Simulation summary

t-PbTiO3, 180° domain wall, (100) wall plane, held at its room-temperature lattice by r2SCAN+rVV10 (remark: not checked against measurements) -> domain wall energy 187.8 mJ/m², areal energy barrier for rigid domain-wall motion by one step 94.4 mJ/m², polarization change from one side of the DW to the other 183.5 μC cm⁻², expansion across the domain wall -1 pm, largest Bloch-like polar displacement in the wall 0.240 Å
(110)-oriented 180° domain boundary in polar orthorhombic Hf0.5Zr0.5O2, space group Pca2_1, with the tetragonal pattern reversed and the polar layers in register, cations ordered in planes that alternate along c by HSE06 on r2SCAN+rVV10 geometries (remark: not checked against measurements) -> domain wall energy 202.2 mJ/m², energy barrier for rigid translation of the entire wall by one step, O crossing the cation plane 54.4 mJ/m²
(100)-oriented 180° domain boundary in polar orthorhombic HfO2, space group Pca2_1, with the tetragonal pattern reversed and the polar layers in register, at +1% biaxial strain across the polar axis by HSE06 on r2SCAN+rVV10 geometries (remark: not checked against measurements) -> domain wall energy 364.6 mJ/m², energy barrier for rigid translation of the entire wall by one step, O crossing the cation plane 23.3 mJ/m²
(11-20) 180° domain wall in wurtzite ZnO, the armchair inversion boundary, at +2% biaxial strain across the polar axis by DFT-PBEsol (remark: not checked against measurements) -> domain wall energy 160.5 mJ/m², areal energy barrier for rigid domain-wall motion by one step 98.4 mJ/m², polarization change from one side of the DW to the other 153.9 μC cm⁻²
(010)-oriented 180° domain boundary in polar orthorhombic ZrO2, space group Pca2_1, with the tetragonal pattern kept and the polar layers shifted by half a cell, at +2% biaxial strain across the polar axis by LDA on r2SCAN+rVV10 geometries (remark: not checked against measurements) -> domain wall energy 265.9 mJ/m², coherent domain-wall motion barrier per step, with O kept in its cation tetrahedron 70.1 mJ/m²
(11-20) 180° domain wall in wurtzite GaN, the armchair inversion boundary by LDA on r2SCAN+rVV10 geometries (remark: not checked against measurements) -> domain wall energy 405.4 mJ/m², areal energy barrier for rigid domain-wall motion by one step 324.0 mJ/m²
(21-30) 180° domain wall in wurtzite CuI, an IDB* with a kink every 2½ cells, whose step moves those kinks, at +3% biaxial strain across the polar axis by r2SCAN+rVV10 (remark: not checked against measurements) -> domain wall energy 39.5 mJ/m², areal energy barrier for rigid domain-wall motion by one step 37.6 mJ/m², critical electric field for barrier-free rigid-wall translation at 0 K 22 MV/cm, polarization change from one side of the DW to the other 49.4 μC cm⁻²
the 180° domain wall on (11-20) in wurtzite Al0.750Ga0.250N, the armchair inversion boundary, one random arrangement of 240 sites by HSE06 on r2SCAN+rVV10 geometries (remark: not checked against measurements) -> domain wall energy 314 mJ/m², mean barrier for uniform one-step translation of the domain wall without kinks or nuclei 308 mJ/m²
(11-20) 180° domain wall in wurtzite AlN, the armchair inversion boundary, at -4% biaxial strain across the polar axis by DFT-r2SCAN (remark: not checked against measurements) -> domain wall energy 340.9 mJ/m², areal energy barrier for rigid domain-wall motion by one step 458.1 mJ/m², polarization change from one side of the DW to the other 309.0 μC cm⁻²
(11-20) 180° domain wall in wurtzite Al0.750Sc0.125B0.125N, the armchair inversion boundary, one random arrangement of 240 sites by PBEsol on r2SCAN+rVV10 geometries (remark: not checked against measurements) -> domain wall energy 199 mJ/m², mean barrier for uniform one-step translation of the domain wall without kinks or nuclei 159 mJ/m²
(10-10) 180° domain wall in wurtzite BeO, the zigzag inversion boundary IDB*, at +2% biaxial strain across the polar axis by r2SCAN+rVV10 (remark: not checked against measurements) -> domain wall energy 210.9 mJ/m², areal energy barrier for rigid domain-wall motion by one step 460.3 mJ/m², critical electric field for barrier-free rigid-wall translation at 0 K 32 MV/cm, polarization change from one side of the DW to the other 237.6 μC cm⁻²
(10-10) 180° domain wall in wurtzite Zn0.917Be0.083O, the zigzag inversion boundary IDB*, one random arrangement of 216 sites by r2SCAN on r2SCAN+rVV10 geometries (remark: not checked against measurements) -> domain wall energy 171 mJ/m², mean barrier for uniform one-step translation of the domain wall without kinks or nuclei 246 mJ/m²
(11-20) 180° domain wall in wurtzite CuBr, the armchair inversion boundary, at +3% biaxial strain across the polar axis by r2SCAN+rVV10 (remark: not checked against measurements) -> domain wall energy 17.4 mJ/m², areal energy barrier for rigid domain-wall motion by one step 46.2 mJ/m², critical electric field for barrier-free rigid-wall translation at 0 K 20 MV/cm, polarization change from one side of the DW to the other 53.6 μC cm⁻²
(10-10) 180° domain wall in wurtzite Al0.926Ca0.037Hf0.037N, the zigzag inversion boundary IDB*, one random arrangement of 216 sites by r2SCAN+rVV10 (remark: not checked against measurements) -> domain wall energy 215 mJ/m², mean barrier for uniform one-step translation of the domain wall without kinks or nuclei 488 mJ/m²
(11-20) 180° domain wall in wurtzite InN, the armchair inversion boundary by r2SCAN+rVV10 (remark: not checked against measurements; one structure has almost no gap) -> domain wall energy 262.3 mJ/m², areal energy barrier for rigid domain-wall motion by one step 204.9 mJ/m²
(31-40) 180° domain wall in wurtzite MgTe, an IDB* with a kink every 3½ cells, whose step moves those kinks, at -3% biaxial strain across the polar axis by DFT-r2SCAN (remark: not checked against measurements) -> domain wall energy 94.7 mJ/m², areal energy barrier for rigid domain-wall motion by one step 51.5 mJ/m², polarization change from one side of the DW to the other 95.0 μC cm⁻²